Calculated properties

CdSnAs2 [P3m1], at 3 GPa by PET-OMat-S (machine-learned potential) -> mean atomic volume 28.2 A^3/atom
ZrWC2 [P-6m2], -1.2% biaxial strain in the (0001) plane by rev-vdW-DF2 -> mean atomic volume 11.5 A^3/atom
SnSi3O8 [Cmmm] by DFT (PBEsol) -> orientationally averaged effective hole mass (harmonic average) 1.335 m_0
In7GaAs8 [Pm] by PBE+D4 -> ΔEf -0.19 eV/atom
CoPd [Pmm2], spins alternating (010) planes by SCAN -> net magnetization 0.04 μB/atom [lab value: CoPd (Fm-3m): saturation moment per atom 1.16 μB (extrapolated to 0 K and infinite field, magnetic induction)]
ZrSi5N8 [Pm] by rev-vdW-DF2 -> average electron effective mass 1.14 m_0
L10 MgIn, -1% biaxial strain in the (110) plane by PET-OMat-S (machine-learned potential) (remark: doubtful: it relaxed to a cell whose proportions differ from the given one's by over 8%) -> lowest ω_opt(Γ) (< 0 if imaginary) 139.1 1/cm
TiZn2 [Fd-3m] by r2SCAN meta-GGA -> ΔEf -0.29 eV/atom
BaPbNiO3 [Imm2], at 2.5 GPa by RPBE (remark: doubtful) -> DOS within ~0.2 eV of EF 0.288 states/eV per atom
Hg2ZnTe3 [P3m1] by MACE-MPA-0 (machine-learned potential) -> bulk modulus B 37 GPa
Zr2N2O [I4/mmm], at 3 GPa by DFT (PBE) -> calculated bandgap energy 1.63 eV
ZnGeS3 [R3m] by PBE+D3(BJ) -> DOS within ~0.2 eV of EF 0.250 states/eV per atom